DFT results

The reaction Si-O + HF → Si-F + H-O of one molecule with one Si-O bond in amorphous Zn2SiO4 (at one 1.65 Å bond picked for a low product, with the attacked Si bonded to 4 O, and the leaving O to 1 Si and 2 Zn at angles of 119° and 123° to the bond, before the molecule comes) was studied in r2SCAN+rVV10 (remark: a learned potential made the glass), where its Bader charge on the attacked Si atom equals 3.22 e and its Bader charge q(O) of the leaving atom equals -1.48 e.
wurtzite-structure AlN containing 16.7 at.% magnesium and 16.7 at.% zirconium relative to total cations ((0001) epitaxial film, +1% biaxial strain, alloy modeled by one Al<sub>32</sub>Mg<sub>8</sub>Zr<sub>8</sub>N<sub>48</sub> SQS) was studied in r2SCAN (remark: not checked against measurements), where its clamped static relative permittivity perpendicular to the c axis equals 9.60 and its ε<sub>33</sub>^S (static) equals 13.42.
The I<sub>2</sub> stacking fault on (0001) in SiC in P6<sub>3</sub>mc was studied in HSE06 on r2SCAN geometries, where its fault energy per unit area equals -31.6 mJ/m².
W at the Σ9 (221)[1-10] symmetric tilt grain boundary in fcc Cu (substituting for Cu, 5.21 solute atoms per nm²) was studied in LAK + Landauer transport (remark: the same calculation in r2SCAN missed its lab check on pure metals' clean boundaries; may not be converged), where its impurity-induced excess boundary resistance (resistance × area) equals 0.856 fΩ m², its resistance–area product (RA) equals 1.11 fΩ m², its R̄ equals 55.8 % and its Landauer–Büttiker conductance per unit area equals 0.5029 ×10¹⁵ S/m².
Within HSE06 on r2SCAN geometries, an O atom (bonded to 1 In, 1 Ga and 2 Zn; 2.85 Å from the defect) at an O vacancy (charge 0; the missing O was bonded to 2 Ga and 1 Zn; nearest metals Ga at 1.4 Å, Ga at 1.5 Å, Zn at 2.8 Å, In at 2.9 Å and In at 3.4 Å) in amorphous form of InGaZnO<sub>4</sub> (remark: such values missed their lab check; a learned potential made the glass; includes a lasting rearrangement of the glass) is found to have a C_Q(¹⁷O) of -2.54 MHz.
the perovskite polymorph of SmScO<sub>3</sub> (Pnma, relaxed to zero stress, pseudocubic a ≤ b ≤ c, monodomain, T = 0 K, strain held fixed) was studied in r2SCAN+rVV10 with its own Born charges and ε∞, where its ε<sub>s</sub> along a equals 24.1, its ε<sub>b</sub>(0) equals 22.9 and its static dielectric constant along c equals 22.9.
Within r2SCAN with HSE06 band edges, Mo incorporated on the Pb sublattice (Mo<sub>Pb</sub>) in macedonite (TiPbO<sub>3</sub>) (dopant-favourable growth limit, (Δμ_Mo, Δμ_Pb) = (-1.07, 0) eV with respect to the elements) (remark: not checked against measurements) is found to have a ΔE<sub>f</sub>(q = +4) with the Fermi energy at the VBM of -3.77 eV, a ΔE<sub>f</sub>(q = +3) with the Fermi energy at the VBM of -2.80 eV, a ΔE<sub>f</sub>(q = +2) with the Fermi energy at the VBM of -1.43 eV and a formation energy with the Fermi level at midgap of 1.63 eV.
Within r2SCAN (VASP), Sc on Ru's site at the intrinsic stacking fault on (111) in Ru in Fm-3m (remark: this method missed its lab check) is found to have a change in fault energy per 1% of sites, estimated for a dilute random solid solution of 10.5 mJ/m².
Within ωB97M-V//ωB97X-D3(BJ), the electron-induced heterolysis SiCl<sub>3</sub>(NCO) → SiCl<sub>3</sub>⁺ + NCO⁻ in the gas phase (remark: not checked against measurements) is found to have a 0 K thermochemical threshold energy of 9.38 eV.
Within HSE06 ΔSCF on r2SCAN+rVV10 geometries, a Cl atom (in BCl2; bonded to B; Cl-B 1.75 Å) of reacted BCl3 (split into BCl2 (on O) and Cl (on Al)) on F-terminated amorphous Al<sub>2</sub>O<sub>3</sub> (7.2 F nm⁻²) (at a coverage of 0.90/nm²) (remark: not checked against measurements; one small patch, and a learned potential made the glass; the surface is metastable, as it has a lower form; other products may be lower) is found to have a Cl 2p3/2 binding energy shift relative to Cl bonded to B in gas-phase BCl<sub>3</sub> of -0.93 eV.
Within rev-vdW-DF2//r2SCAN+rVV10, the etch step *HfF4 + *O + HF(g) + H2O(g) → *HfF4-F + *O-H + H2O(g) (HF splitting its H-F bond over HfF4 and O, with H2O as the proton's relay) on fluorinated (-111) surface of monoclinic HfO<sub>2</sub> with 18.3 F atoms per nm² (site with one Hf atom initially bonded to three O (1.96, 1.98, 2.22 Å) and four F (2.01, 2.05, 2.14, 2.34 Å), 1.31 nm² surface cell) (remark: not checked against measurements; a barrierless path may exist; a better way to the gas may need less; a higher saddle may lie on the way; a lower path may exist; no saddle was found; other bonds change too; the surface is metastable, as it has a lower form) is found to have an energy barrier from the start of the reaction path of 2.41 eV.
Within r2SCAN, a Zn atom (bonded to 4 O; 1.97 Å from the defect) at an O vacancy (charge +2; the missing O was bonded to 2 In and 2 Zn; nearest metals Zn at 2.0 Å, In at 2.4 Å, In at 2.4 Å, Zn at 3.0 Å and Ga at 3.4 Å) in a-InGaZnO (In:Ga:Zn = 1:1:2) (remark: such values missed their lab check; a learned potential made the glass; includes a lasting rearrangement of the glass) is found to have a nuclear quadrupole coupling constant C_Q of ⁶⁷Zn of 16.8 MHz and an asymmetry η<sub>Q</sub> of the quadrupole coupling tensor of 0.30.
MoON* on the Mo/N-terminated β-Mo<sub>2</sub>N(001) surface was studied in RPBE//rev-vdW-DF2 (remark: the same calculation in rev-vdW-DF2 missed its lab check), where its formation energy referenced to solid Mo and gas-phase NH<sub>3</sub>, H<sub>2</sub>O and H<sub>2</sub> equals 0.40 eV.
P on Ge's site next to interstitial H in diamond-cubic Ge in Fd-3m (at the measured lattice, charge 0, C3v symmetry, local vibrational mode: the highest of 4, mainly a stretch of Ge-H) was studied in r2SCAN (remark: the structure may be metastable in r2SCAN), where its mode kinetic energy fraction on the defect H equals 0.99 and its displacement angle θ relative to ⟨111⟩ (defect H) equals 0 deg.
Within B2GP-PLYP-D3(BJ)//ωB97X-D3(BJ), the gas-phase dissociative electron attachment e⁻ + SnMe3(OSiH3) → SnMe3⁻ + SiH3O (remark: not checked against measurements) is found to have a 0 K thermochemical threshold energy of 2.91 eV.
the gas-phase dissociation Rh(MeCp)(C2H4)2⁺ → Rh(MeCp)(C2H4) + C2H4⁺ was studied in ωB97M-V//ωB97X-D3(BJ) (remark: not checked against measurements), where its energy of dissociation at 0 K equals 5.14 eV.
CdTe in F-43m (shear plane (111), shear direction [1-10], remaining stresses zero) was studied in r2SCAN, where its Cd-Te bond length (most elongated bond of this type) under a shear strain of 17.5% equals 2.859 Å, its Cd-Te bond length (most elongated bond of this type) under a shear strain of 21% equals 2.867 Å, its Cd-Te bond length (most elongated bond of this type) under a shear strain of 24.5% equals 2.877 Å, its Cd-Te bond length (most elongated bond of this type) under a shear strain of 28% equals 2.887 Å, its Cd-Te bond length (most elongated bond of this type) under a shear strain of 31.5% equals 2.898 Å and its Cd-Te bond length (most elongated bond of this type) under a shear strain of 35% equals 2.911 Å.
Within ωB97M-V//ωB97X-D3(BJ), the gas-phase dissociation Ni(OH)(acac)⁺ → Ni(OH) + acac⁺ (rearranged) (acac: acetylacetonato) (remark: not checked against measurements; a ground state's spin is unsure; spin-contaminated) is found to have an energy of dissociation at 0 K of 3.93 eV.
Within RPBE//r2SCAN+rVV10, the reaction Ga(acac)3* → Ga vacancy + Ga(acac)3(g) at a top Ga atom (originally bonded to 5 F) on amorphous GaF3 (1.39 nm² cell) (remark: not checked against measurements; a state may be metastable; crowded by its periodic images; one site of one small amorphous model) is found to have an E<sub>des</sub>(etch product) of -0.61 eV.
The etch step (*Ge)GeCl3 + Cl(g) → *Ge• + GeCl4(g) (Cl• breaking the last Ge-Ge back bond; once the site has reacted with 2 Cl2) on Si<sub>0.5</sub>Ge<sub>0.5</sub>(100)-(2×1), with one Cl on each dimer atom (site with one Ge initially bonded to three Cl (2.17, 2.17, 2.18 Å) and one Ge (2.57 Å), cell area 1.22 nm²) was studied in HSE06-D3(BJ)//r2SCAN+rVV10 with a CCSD(T) cluster correction (remark: this method missed its lab check on barriers; a lower path may exist; includes the strain of a crowded layer; one random arrangement of the alloy; semilocal DFT tends to lower or remove radicals' barriers; without the halogen atom's spin-orbit coupling), where its ΔE<sub>TS</sub> (relative to the separated reactants) equals 0.50 eV.
HfO<sub>2</sub> in the polar orthorhombic Pca2_1 structure with Mo replacing 6.25% of the cations and 3.12% of the cation sites left empty for charge compensation (stress-free, Hf<sub>29</sub>Mo<sub>2</sub>O<sub>64</sub> SQS supercell, one configuration) was studied in r2SCAN+rVV10 (remark: not checked against measurements), where its a-axis length equals 5.237 Å, its cell length b equals 4.997 Å and its c equals 5.033 Å.
Within PBE0-D3(BJ)//ωB97X-D3(BJ), the gas-phase dissociative electron attachment e⁻ + InCl3(NMe3) → InCl2(NMe3)⁻ + Cl (remark: not checked against measurements) is found to have a 0 K thermochemical threshold energy of 1.46 eV.
Within rev-vdW-DF2//r2SCAN+rVV10, the reaction MoOCl4 → MoOCl3* + Cl* on bare Mo(110) (1.12 nm² cell) (remark: not checked against measurements) is found to have a reaction energy from the separated reactants to the adsorbed products of -6.48 eV.
Within HSE06, wurtzite-structure ZnO containing 4.17 at.% sodium and 4.17 at.% aluminum relative to total cations (stress-free, Zn<sub>44</sub>Na<sub>2</sub>Al<sub>2</sub>O<sub>48</sub> SQS supercell, one configuration) (remark: this method missed its lab check) is found to have a calculated energy gap (counting any defect levels) of 2.56 eV.